When CsAuCl3 (I4/mcm, no. 140) (NSP calculation) is calculated with r2SCAN+rVV10, the mass density is 5.05 g/cm^3, the energy of cohesion is 3.02 eV atom⁻¹ and the N(EF) is 0.072 per eV per atom.
We ran DFT (PBEsol) on SrRuPdAs2 (I-4m2) and found that its mass density is 7.55 g/cm^3 and its N(EF) is 0.70 per eV per atom.
We ran r2SCAN+rVV10 on BaMgSbBr (P-3m1) and found that its mass density is 4.25 g/cm^3, its ΔE vs. competing phases is 62 meV atom⁻¹ and its energy of cohesion is 3.58 eV atom⁻¹.
When Ti4CuH5 (I-4m2, no. 119) is calculated with r2SCAN meta-GGA, the mass density is 4.72 g/cm^3, the ΔE vs. competing phases is 33 meV atom⁻¹, the energy of cohesion is 3.84 eV atom⁻¹ and the N(EF) is 0.44 per eV per atom.
We ran r2SCAN meta-GGA on cubic CaAuBi and found that its mass density is 8.98 g/cm^3, its ΔE vs. competing phases is -100 meV atom⁻¹ and its N(EF) is 0.09 per eV per atom.
We ran r2SCAN meta-GGA on BiNbHTe (R3m) and found that its mass density is 8.28 g/cm^3, its energy of cohesion is 3.59 eV atom⁻¹ and its N(EF) is 0.284 per eV per atom.
When CdTi(BO3)2 (P312, no. 149) is calculated with r2SCAN meta-GGA, the mass density is 4.50 g/cm^3, the ΔE vs. competing phases is 53 meV atom⁻¹ and the energy of cohesion is 6.05 eV atom⁻¹.
We ran r2SCAN meta-GGA on Cs2CaSiO4 (Pnma, no. 62) and found that its mass density is 4.36 g/cm^3, its ΔE vs. competing phases is 16 meV atom⁻¹ and its energy of cohesion is 5.13 eV atom⁻¹.
We ran r2SCAN meta-GGA on BaPtAg3 (I4mm, no. 107) and found that its mass density is 9.36 g/cm^3, its ΔE vs. competing phases is 79 meV atom⁻¹, its energy of cohesion is 3.55 eV atom⁻¹ and its N(EF) is 0.34 per eV per atom.
When CaPd2Sn (Fm-3m) is calculated with DFT (PBEsol), the mass density is 8.35 g/cm^3 and the N(EF) is 0.46 per eV per atom.
When CdIn3Sb4 (P-43m, no. 215) is calculated with r2SCAN+rVV10, the mass density is 5.70 g/cm^3, the ΔE vs. competing phases is 63 meV atom⁻¹, the energy of cohesion is 2.65 eV atom⁻¹ and the N(EF) is 0.35 per eV per atom.
When Na2LiFeF6 (Fm-3m, no. 225) is calculated with r2SCAN+U, the mass density is 3.20 g/cm^3 and the ΔE vs. competing phases is 52 meV atom⁻¹.
We ran r2SCAN meta-GGA on YbGa2 (P6/mmm, no. 191) and found that its mass density is 8.47 g/cm^3, its ΔE vs. competing phases is 37 meV atom⁻¹, its energy of cohesion is 3.20 eV atom⁻¹ and its N(EF) is 0.67 per eV per atom.
We ran r2SCAN+rVV10 on RbLiBe2F6 (P1, no. 1) and found that its mass density is 3.02 g/cm^3, its ΔE vs. competing phases is 18 meV atom⁻¹ and its energy of cohesion is 4.96 eV atom⁻¹.
We ran r2SCAN meta-GGA on ordered Ba0.5Sr0.5S (R-3m, no. 166) and found that its mass density is 3.96 g/cm^3, its ΔE vs. competing phases is 13 meV atom⁻¹ and its energy of cohesion is 4.87 eV atom⁻¹.
We ran r2SCAN meta-GGA on OsPS (P21/c, no. 14) and found that its mass density is 9.12 g/cm^3, its ΔE vs. competing phases is -91 meV atom⁻¹ and its energy of cohesion is 5.46 eV atom⁻¹. Experimentally, OsPS (P21/c) has a density of 9.24 g/cm³ (arsenopyrite type, 298 K, X-ray density).